1. Sb4OS3Br4 in P1: DFT (r2SCAN) magnetization M 0.00 μB per atom
2. ScFe₂Sn in I4/mmm: DFT (r2SCAN) magnetization M 0.00 μB per atom
3. Ag₃Al₂O₄ in R3̄m: DFT (r2SCAN) magnetization M 0.00 μB per atom
4. TbH2Cl in R-3m: HSE06+D3 (remark: 4f moments left out) magnetization M 0.00 μB per atom
5. YAsP₄ in P2₁/m: DFT (r2SCAN) magnetization M 0.00 μB per atom
6. RbSiF₅ in C2: r2SCAN+rVV10 magnetization M 0.00 μB per atom
7. ZrRe₂₄Ga₄ in I4̄3m: DFT (r2SCAN) magnetization M 0.00 μB per atom
8. Sc7Pd39BeSn8Si in Imm2: DFT (r2SCAN) magnetization M 0.00 μB per atom
9. CsBa₂W₂ReO₁₂ in P1̄: DFT (r2SCAN) magnetization M 0.00 μB per atom
10. Ti₈Ga₂C₄Sb₃ in R3m: DFT (r2SCAN) (remark: the magnetic order is undecided) magnetization M 0.04 μB per atom
11. Cs2ZnHfS4 in Fddd: DFT (r2SCAN) magnetization M 0.00 μB per atom
12. Li₄La₂BeSiO₈ in P4̄2m: hybrid DFT (HSE06) magnetization M 0.00 μB per atom
13. Ca4LaV3O13 in P21/m: r2SCAN+U magnetization M 0.00 μB per atom
14. CsRh₁₆Al₁₂As₄ in P4/mmm: DFT (r2SCAN) magnetization M 0.00 μB per atom
15. Ca₇Ge₉O₂₄ in P1: DFT (r2SCAN) magnetization M 0.00 μB per atom
16. PbGe₄O₁₀ in Pnnm: r2SCAN+rVV10 magnetization M 0.00 μB per atom